DFT results

Crystal  Space group  Case  Theory  Expansion normal to the fault [Å]
zinc monoxide  P6_3mc, hexagonal  intrinsic I1 fault on the (0001) plane, with 2×10²⁰ free electrons per cm³  r2SCAN meta-GGA  0.013